Calculated properties

NiSi growth by thermal ALD (Ni(C3H5)(C5H5) → SiH2Cl2) on NiSi(111) with mixed Ni/Si termination, doses: 10 Pa for 2 s then 100 Pa for 10 s, with 5 s purges by a mean-field microkinetic model on rev-vdW-DF2 (worse than guessing on published processes) (remark: this model missed its lab check; the model has no sink for the precursor's carbon, so any that stays limits growth; some by-products' volatility is assumed; no growth of NiSi, with solid C favoured; that may be false, as this functional puts deposition too far uphill) => net growth per cycle (GPC) of Ni at 300 °C 0.0067 atoms/nm², net growth per cycle (GPC) of Si at 300 °C 0.00 atoms/nm²